crystal  symmetry  functional  result
ZrTiRh  P4/nmm  HSE06  electronic density of states near the Fermi level (within about 0.2 eV) 0.370 states/eV per atom; polycrystalline shear modulus in the Voigt-Reuss-Hill approximation 71.11 GPa; Young's modulus (Voigt–Reuss–Hill average) 186.1 GPa; c11 275.9 GPa; c12 95.13 GPa; c13 128.3 GPa
Au3Pd2  Immm  MVS  electronic density of states near the Fermi level (within about 0.2 eV) 0.288 states/eV per atom